Simulation summary

Pd2Ni2SiGe3 (Pm, no. 6), biaxially strained by -1.5% in the (001) plane by DFT-PBEsol → average DOS within approximately ±0.2 eV of the Fermi level 0.315 states/eV per atom, strain energy 4.442 meV per atom, mean in-plane stress σ∥ (positive = tensile) -3.315 GPa